r²SCAN run on Al1 Ni2 Pt6 [P42/mnm, no. 136] finished: states at the Fermi level per eV per atom of its element (Ni 3d) = 0.97, states at the Fermi level per eV per atom of its element (Pt 5d) = 0.53, states at the Fermi level per eV per atom of its element (Al 3p) = 0.099
r²SCAN run on Ca2 Ga2 La1 Ni4 [C2/m, no. 12] finished: reflectance (450 nm) = 54 %, reflectance (550 nm) = 55 %, reflectance (633 nm) = 56 %, reflectance (650 nm) = 57 %
r²SCAN run on MgNi3Si2 [P6/mmm] finished: interband ε2 (0.5 eV) = 35, interband ε2 (0.75 eV) = 18, interband ε2 (1 eV) = 21, interband ε2 (1.25 eV) = 25, interband ε2 (1.5 eV) = 20, interband ε2 (2 eV) = 21
r²SCAN run on Ba1 Ge2 Mg1 Ru2 [P4mm, no. 99] finished: plasma frequency = 2.10 eV, rms Fermi velocity = 2.56 ×10⁵ m/s, resistivity times mean free path = 34.7 ×10⁻¹⁶ Ω m², lowest plasma frequency = 1.85 eV, highest plasma frequency = 2.21 eV, resistivity times mean free path along best axis = 34.5 ×10⁻¹⁶ Ω m²
r²SCAN run on Sr2CaPd2 [P4/mbm] finished: states at the Fermi level = 0.25 per eV per atom
r²SCAN+rVV10 run on Fr1 S3 Si1 [Cc, no. 9] finished: electrons per atom (filled shells, Si 3p) = 2.2, electrons per atom (filled shells, S 3p) = 4.6, band centre from the valence band top (filled shells, S 3p) = -2.20 eV
HSE run on KLuTe2 [P63/mmc] finished: calculated least direct gap = 2.99 eV, calculated band gap with spin-orbit coupling = 1.67 eV, calculated least direct gap with spin-orbit coupling = 2.69 eV
r²SCAN run on Ba1 Cu3 Si1 [P4/nmm, no. 129] finished: plasma frequency = 4.42 eV, rms Fermi velocity = 5.77 ×10⁵ m/s, resistivity times mean free path = 15.9 ×10⁻¹⁶ Ω m², lowest plasma frequency = 3.44 eV, highest plasma frequency = 5.92 eV, resistivity times mean free path along best axis = 9.52 ×10⁻¹⁶ Ω m²